At the DD-r2SCAN + one-dimensional multiphonon theory with HSE06 coupling level, a defect pair of a N substitutional on O and a N substitutional on O (NO–NO) in monoclinic hafnia (at O sites with 3 Hf neighbors (average 2.08 Å) and 3 Hf neighbors (average 2.08 Å), spin moment 0 μB in the 0 charge state and 1 μB in the -1 charge state, with the -1 charge state in a metastable structure) (remark: it has rearranged away from the named sites; one charge is never the lowest (negative U); such values missed their lab check badly, and real capture can be far faster) shows a σn(T = 300 K) for direct multiphonon capture of an electron at a defect of charge 0 of 2.2e-15 cm².

At the HSE06 + one-dimensional multiphonon theory level, Si on C's site next to interstitial H in 4H-SiC (P63mc) (on the hexagonal site of C, net spin 0 μB at charge +1 and 1 μB at charge 0, in a metastable form at charge +1) (remark: one charge is never the lowest (negative U); one vibration describes it poorly; such values missed their lab check badly, and real capture can be far faster) shows a hole-capture cross section of the 0 charge state at room temperature, direct multiphonon process of 9.9e-19 cm², a hole-capture cross section of the 0 charge state at 150 K, direct multiphonon process of 1.2e-18 cm², a hole-capture cross section of the 0 charge state at 450 K, direct multiphonon process of 1.2e-18 cm², a direct multiphonon hole capture coefficient at room temperature for the defect in charge state 0 of 9.1e-12 cm³/s and an Ea(σp) near 300 K, q = 0 before capture of 0.00 eV.

According to DD-r2SCAN + one-dimensional multiphonon theory with HSE06 coupling, a defect pair of a Li substitutional on Zn and a N substitutional on O (LiZn–NO) in InGaZnO4 (IGZO) (P2/m) (with an ordered cation distribution, O site with local environment 2 Ga + 2 Zn, mean neighbour distance 2.03 Å, net spin moment 2 μB when the charge is +2 and 1 μB when it is +1, in a metastable geometry when it is +2) (remark: one charge is never the lowest (negative U); depends on where the coupling is taken; such values missed their lab check badly, and real capture can be far faster) has a σn(T = 300 K) for direct multiphonon capture of an electron at a defect of charge +2 of 7.8e-16 cm².

According to r2SCAN + one-dimensional multiphonon theory with HSE06 coupling, a defect pair of a Mn substitutional on Ga and a H interstitial (Mn_Ga–H_i) in wurtzite gallium nitride (M_tot = 3 μ_B at q = +2, M_tot = 4 μ_B at q = +1) (remark: the pair isn't bound at some charges; the carrier changes its orbital on the way; from an extrapolated curve; other routes probably dominate; such values missed their lab check badly, and real capture can be far faster) has a σn(T = 300 K) for direct multiphonon capture of an electron at a defect of charge +2 of 1.6e-24 cm².

At the HSE06 + one-dimensional multiphonon theory level, a Sb substitutional on Ga (SbGa) in zinc-blende gallium phosphide (M_tot = 0 μ_B at q = +2, M_tot = 1 μ_B at q = +1) (remark: other routes probably dominate; such values missed their lab check badly, and real capture can be far faster) shows a hole-capture cross section of the +1 charge state at room temperature, direct multiphonon process of 3.7e-24 cm², a hole-capture cross section of the +1 charge state at 450 K, direct multiphonon process of 2.1e-22 cm², a direct multiphonon hole capture coefficient at room temperature for the defect in charge state +1 of 5.2e-17 cm³/s and an Ea(σp) near 300 K, q = +1 before capture of 0.26 eV.

At the HSE06 + one-dimensional multiphonon theory level, a defect pair of a C vacancy and a H interstitial (V_C–H_i) in diamond (carbon) (M_tot = 0 μ_B at q = +1, M_tot = 1 μ_B at q = 0) (remark: may be a broken-symmetry spin state; other routes probably dominate; such values missed their lab check badly, and real capture can be far faster) shows a hole-capture cross section of the 0 charge state at room temperature, direct multiphonon process of 1.4e-16 cm², a hole-capture cross section of the 0 charge state at 150 K, direct multiphonon process of 1.8e-16 cm², a hole-capture cross section of the 0 charge state at 450 K, direct multiphonon process of 1.4e-16 cm², a direct multiphonon hole capture coefficient at room temperature for the defect in charge state 0 of 2e-09 cm³/s and an Ea(σp) near 300 K, q = 0 before capture of 0.00 eV.

According to r2SCAN + one-dimensional multiphonon theory with HSE06 coupling, a F substitutional on O (FO) in HfZrO4 (HZO) (Pc) (O site, 1 Hf + 2 Zr neighbours at a mean 2.11 Å, net moment 0 μB at charge +1 and 1 μB at charge 0, metastable form at charge +1) (remark: from an extrapolated curve; such values missed their lab check badly, and real capture can be far faster) has a σn(T = 300 K) for direct multiphonon capture of an electron at a defect of charge +1 of 3e-15 cm².

At the HSE06 + one-dimensional multiphonon theory level, a defect pair of a Si substitutional on Al and a H interstitial (Si_Al–H_i) in corundum (aluminum oxide) (M_tot = 0 μ_B at q = +2, M_tot = 1 μ_B at q = +1) (remark: it has rearranged away from the named sites; one charge is never the lowest (negative U); the pair isn't bound at some charges; one vibration describes it poorly; from an extrapolated curve; other routes probably dominate; such values missed their lab check badly, and real capture can be far faster) shows a σn(T = 300 K) for direct multiphonon capture of an electron at a defect of charge +2 of 3.9e-17 cm², a σn(T = 150 K) for direct multiphonon capture of an electron at a defect of charge +2 of 6.8e-17 cm², a σn(T = 450 K) for direct multiphonon capture of an electron at a defect of charge +2 of 4.6e-17 cm², an electron capture coefficient Cn at room temperature by direct multiphonon capture, initial charge state +2 of 7.3e-10 cm³/s and a thermal activation energy of σn near 300 K, electron capture at q = +2 of -0.01 eV.

According to HSE06 + one-dimensional multiphonon theory, an Os substitutional on Ga (OsGa) in β-gallium(III) oxide (6-fold O-coordinated Ga site, mean distance 2.00 Å, total magnetic moment 2 μB for q = +1 and 1 μB for q = 0) (remark: other routes probably dominate; such values missed their lab check badly, and real capture can be far faster) has a σn(T = 300 K) for direct multiphonon capture of an electron at a defect of charge +1 of 2e-18 cm², a σn(T = 150 K) for direct multiphonon capture of an electron at a defect of charge +1 of 4.2e-18 cm², a σn(T = 450 K) for direct multiphonon capture of an electron at a defect of charge +1 of 1.2e-18 cm², an electron capture coefficient Cn at room temperature by direct multiphonon capture, initial charge state +1 of 4.5e-11 cm³/s and a thermal activation energy of σn near 300 K, electron capture at q = +1 of -0.03 eV.

At the HISS + one-dimensional multiphonon theory with HSE06 coupling level, a C substitutional on N (CN) in sinoite (disilicon dinitride oxide) (M_tot = 1 μ_B at q = 0, M_tot = 0 μ_B at q = -1) (remark: other routes probably dominate; such values missed their lab check badly, and real capture can be far faster) shows a hole-capture cross section of the -1 charge state at room temperature, direct multiphonon process of 1.9e-20 cm².

According to HSE06 + one-dimensional multiphonon theory, a Cu substitutional on Ga (CuGa) in CuAu-I ordered InGaAs2 (P-4m2) (M_tot = 1 μ_B at q = -1, M_tot = 0 μ_B at q = -2) (remark: from an extrapolated curve; other routes probably dominate; such values missed their lab check badly, and real capture can be far faster) has a hole-capture cross section of the -2 charge state at room temperature, direct multiphonon process of 4.7e-20 cm², a hole-capture cross section of the -2 charge state at 150 K, direct multiphonon process of 5.6e-22 cm², a hole-capture cross section of the -2 charge state at 450 K, direct multiphonon process of 6.6e-19 cm², a direct multiphonon hole capture coefficient at room temperature for the defect in charge state -2 of 8.3e-13 cm³/s and an Ea(σp) near 300 K, q = -2 before capture of 0.18 eV.

According to r2SCAN + one-dimensional multiphonon theory with HSE06 coupling, Sn on Si's site next to interstitial N in diamond cubic Si (Fd-3m) (net spin 0 μB at charge +1 and 1 μB at charge 0) (remark: other routes probably dominate; such values missed their lab check badly, and real capture can be far faster) has a hole-capture cross section of the 0 charge state at room temperature, direct multiphonon process of 1.4e-17 cm².

According to HSE06 + one-dimensional multiphonon theory, a Sc substitutional on B (ScB) in zinc-blende boron arsenide (M_tot = 1 μ_B at q = +1, M_tot = 0 μ_B at q = 0) (remark: it has rearranged away from the named sites; from an extrapolated curve; such values missed their lab check badly, and real capture can be far faster) has a hole-capture cross section of the 0 charge state at room temperature, direct multiphonon process of 4.3e-15 cm², a hole-capture cross section of the 0 charge state at 150 K, direct multiphonon process of 8.7e-16 cm², a hole-capture cross section of the 0 charge state at 450 K, direct multiphonon process of 6.3e-15 cm², a direct multiphonon hole capture coefficient at room temperature for the defect in charge state 0 of 7.3e-08 cm³/s and an Ea(σp) near 300 K, q = 0 before capture of 0.04 eV.

According to HISS + one-dimensional multiphonon theory with HSE06 coupling, a Pb substitutional on Zn (PbZn) in wurtzite zinc oxide (P63mc) (M_tot = 0 μ_B at q = +2, M_tot = 1 μ_B at q = +1) (remark: from an extrapolated curve; such values missed their lab check badly, and real capture can be far faster) has a σn(T = 300 K) for direct multiphonon capture of an electron at a defect of charge +2 of 4.6e-14 cm².

According to HISS + one-dimensional multiphonon theory with HSE06 coupling, a Si substitutional on La (SiLa) in hexagonal lanthana (P-3m1) (M_tot = 0 μ_B at q = +1, M_tot = 1 μ_B at q = 0) (remark: one charge is never the lowest (negative U); depends on the cell's size; from an extrapolated curve; such values missed their lab check badly, and real capture can be far faster) has a σn(T = 300 K) for direct multiphonon capture of an electron at a defect of charge +1 of 1.3e-14 cm².

At the HSE06 + one-dimensional multiphonon theory level, an As substitutional on Zr (AsZr) in monoclinic zirconium dioxide (P21/c) (M_tot = 1 μ_B at q = 0, M_tot = 0 μ_B at q = -1) (remark: one charge is never the lowest (negative U); the host also self-traps holes; other routes probably dominate; such values missed their lab check badly, and real capture can be far faster) shows a hole-capture cross section of the -1 charge state at room temperature, direct multiphonon process of 6.9e-16 cm², a hole-capture cross section of the -1 charge state at 150 K, direct multiphonon process of 6.7e-16 cm², a hole-capture cross section of the -1 charge state at 450 K, direct multiphonon process of 1e-15 cm², a direct multiphonon hole capture coefficient at room temperature for the defect in charge state -1 of 4.4e-09 cm³/s and an Ea(σp) near 300 K, q = -1 before capture of 0.02 eV.

At the r2SCAN + one-dimensional multiphonon theory with HSE06 coupling level, a defect pair of an Al substitutional on Si and an O monovacancy (AlSi–VO) in low quartz (silica) (spin state with total moment 0 μB for defect charge +1 and 1 μB for defect charge 0, metastable form of the defect at charge 0) (remark: one charge is never the lowest (negative U); one vibration describes it poorly; from an extrapolated curve; near or past the s-wave limit, so it only shows fast capture; such values missed their lab check badly, and real capture can be far faster) shows a σn(T = 300 K) for direct multiphonon capture of an electron at a defect of charge +1 of 8.2e-12 cm².

According to DD-r2SCAN + one-dimensional multiphonon theory with HSE06 coupling, a Co substitutional on Mg (CoMg) in MgO (magnesium oxide) (Fm-3m) (M_tot = 1 μ_B at q = +2, M_tot = 0 μ_B at q = +1) (remark: the spin is unsure; a lower electronic state was found; other routes probably dominate; such values missed their lab check badly, and real capture can be far faster) has a hole-capture cross section of the +1 charge state at room temperature, direct multiphonon process of 3.6e-23 cm².

At the DD-r2SCAN + one-dimensional multiphonon theory with HSE06 coupling level, a Tc substitutional on Ti (TcTi) in rutile (titanium dioxide) (M_tot = 1 μ_B at q = +2, M_tot = 2 μ_B at q = +1) (remark: depends on the cell's size; the host also self-traps holes; depends on where the coupling is taken; such values missed their lab check badly, and real capture can be far faster) shows a hole-capture cross section of the +1 charge state at room temperature, direct multiphonon process of 3.8e-16 cm².

At the HSE06 + one-dimensional multiphonon theory level, a defect pair of a Mg substitutional on Al and a H interstitial (Mg_Al–H_i) in wurtzite aluminum nitride (P63mc) (M_tot = 1 μ_B at q = +1, M_tot = 0 μ_B at q = 0) (remark: such values missed their lab check badly, and real capture can be far faster) shows a hole-capture cross section of the 0 charge state at room temperature, direct multiphonon process of 4.3e-15 cm², a hole-capture cross section of the 0 charge state at 150 K, direct multiphonon process of 3.9e-15 cm², a hole-capture cross section of the 0 charge state at 450 K, direct multiphonon process of 5.7e-15 cm², a direct multiphonon hole capture coefficient at room temperature for the defect in charge state 0 of 4e-08 cm³/s and an Ea(σp) near 300 K, q = 0 before capture of 0.02 eV.

At the HSE06 + one-dimensional multiphonon theory level, a defect pair of a Zn substitutional on In and an In monovacancy (ZnIn–VIn) in cubic indium(III) oxide (at In sites with 6 O neighbors (average 2.18 Å) and 6 O neighbors (average 2.19 Å), spin moment 3 μB in the +1 charge state and 2 μB in the 0 charge state) (remark: the same atoms are lower as another defect; the spin is unsure; the carrier changes its orbital on the way; other routes probably dominate; depends on where the coupling is taken; such values missed their lab check badly, and real capture can be far faster) shows a σn(T = 300 K) for direct multiphonon capture of an electron at a defect of charge +1 of 5.4e-16 cm², a σn(T = 150 K) for direct multiphonon capture of an electron at a defect of charge +1 of 2.3e-16 cm², a σn(T = 450 K) for direct multiphonon capture of an electron at a defect of charge +1 of 9.6e-16 cm², an electron capture coefficient Cn at room temperature by direct multiphonon capture, initial charge state +1 of 1.4e-08 cm³/s and a thermal activation energy of σn near 300 K, electron capture at q = +1 of 0.04 eV.

According to HSE06 + one-dimensional multiphonon theory, a Ti substitutional on Zn (TiZn) in sphalerite (zinc sulphide) (M_tot = 1 μ_B at q = +1, M_tot = 2 μ_B at q = 0) (remark: other routes probably dominate; such values missed their lab check badly, and real capture can be far faster) has a σn(T = 300 K) for direct multiphonon capture of an electron at a defect of charge +1 of 1.9e-24 cm², a σn(T = 450 K) for direct multiphonon capture of an electron at a defect of charge +1 of 8.2e-23 cm² and an electron capture coefficient Cn at room temperature by direct multiphonon capture, initial charge state +1 of 4.9e-17 cm³/s.

At the HISS + one-dimensional multiphonon theory with HSE06 coupling level, an Ir substitutional on Sn (IrSn) in rutile tin dioxide (M_tot = 2 μ_B at q = +1, M_tot = 1 μ_B at q = 0) (remark: other routes probably dominate; depends on where the coupling is taken; such values missed their lab check badly, and real capture can be far faster) shows a hole-capture cross section of the 0 charge state at room temperature, direct multiphonon process of 1.6e-23 cm².

According to r2SCAN + one-dimensional multiphonon theory with HSE06 coupling, a F substitutional on O (FO) in zircon-type ZrSiO4 (M_tot = 0 μ_B at q = +1, M_tot = 1 μ_B at q = 0) (remark: one charge is never the lowest (negative U); from an extrapolated curve; near or past the s-wave limit, so it only shows fast capture; such values missed their lab check badly, and real capture can be far faster) has a σn(T = 300 K) for direct multiphonon capture of an electron at a defect of charge +1 of 3.6e-14 cm².

According to r2SCAN + one-dimensional multiphonon theory with HSE06 coupling, a Ti monovacancy (VTi) in tetragonal STO (M_tot = 1 μ_B at q = -3, M_tot = 0 μ_B at q = -4) (remark: one charge is never the lowest (negative U); one charge would lose its carrier to a band; depends on the cell's size; may include a distortion of the host itself; such values missed their lab check badly, and real capture can be far faster) has a σn(T = 300 K) for direct multiphonon capture of an electron at a defect of charge -3 of 6.3e-18 cm².